* tetragonal Sn2SeS (P4/mmm): r2SCAN (remark: doubtful: the cell and its end members may not have kept one structure) energy of mixing from SnSe and SnS in the Fm-3m structure 14.12 meV/atom